Simulation summary

Formula; Symmetry; Case; Theory; Remark; Change in harmonic vibrational wavenumber when oxygen-18 replaces both oxygen-16 atoms of the defect [1/cm]; Harmonic ¹⁶O → ¹⁸O isotope shift for an O atom 1.47 Å from the defect O atom [1/cm]
ordered Hf0.5Zr0.5O2; #7; (O_i + Si_Hf) complex, polar orthorhombic phase, Hf and Zr in alternate (001) planes, charge +2, at a 4-fold site of O, C1 symmetry, local vibrational mode: the 3rd highest of 5, mainly a stretch of O-O; DFT-r2SCAN; its lab check passed, but had no case like this; -24.7; -24.6